Computed values

According to DFT-LDA, Pd2Si (P-62m) has a theoretical band gap of 0.00 eV. In the lab, Pd2Si (P-62m) shows a band gap of 0 eV (a metal, no gap).

At the GGA-PBEsol level, Al<sub>2</sub>Ti<sub>2</sub>O<sub>7</sub> (C2/c) (remark: doubtful) shows a hole mass (harmonic mean over directions) of 2.806 m_e.